When rock-salt TiN in Fm-3m is calculated with derived from r2SCAN and from Eliashberg theory (on PBEsol's linear response), the thermodynamic critical field μ₀H_c(T = 0 K) is 110 mT.